Calculated properties

Q: What does DFT (r2SCAN) give for a Ga atom (bonded to 4 O; 3.19 Å from the defect) at interstitial H (charge -1; as a hydroxyl; nearest metals Zn at 2.3 Å, Ga at 2.5 Å, Zn at 2.8 Å, Ga at 2.9 Å and Ga at 3.2 Å) in amorphous InGaZnO$_{4}$ (a-InGaZnO$_{4}$) (remark: such values missed their lab check; a learned potential made the glass; it may ionize in a larger cell; metals trap two of the electrons, and in HSE06 such forms are almost never as stable as charge +1; includes a lasting rearrangement of the glass)?
A: The quadrupole coupling C_Q of ⁷¹Ga is -14.7 MHz and the field-gradient asymmetry η is 0.63.